Computed values

| compound | space group | system | theory | A<sub>iso</sub>(¹³C) [MHz] | dipolar ¹³C hyperfine coupling constant T (A∥ = a<sub>iso</sub> + 2T) [MHz] | net spin within the atom's Voronoi cell [electrons] | N<sub>s</sub>↑ − N<sub>s</sub>↓ in the atom's PAW sphere [electrons] | p-orbital spin population in the atom's PAW sphere [electrons] |
|---|---|---|---|---|---|---|---|---|
| carbon | No. 227 | B–Mg complex (B<sub>C</sub>–Mg<sub>C</sub>), charge 0, spin 1/2, about Cs symmetry, nucleus: C with 3 C at 1.48 to 1.50 Å and 1 Mg at 1.92 Å, with the most spin | DFT-HSE06 | 85.3 | 57.2 | 0.472 | 0.022 | 0.309 |